formula; space group; system; theory; persistent on-site moment m_loc with the frontier bands treated in DMFT [Bohr magnetons]
O4TiV; P21; bands: r2scan, kelvin: 600; r2SCAN+DMFT on the frontier bands at 600 K, paramagnetic; 1